When SrBe4TcO7 (strontium beryllium technetium oxide) in No. 186 is calculated with r2SCANh, the calculated smallest direct band-gap energy Eg,dir is 3.45 eV, the ρ is 4.80 g cm⁻³ and the energy above the convex hull of competing phases is -11 meV per atom.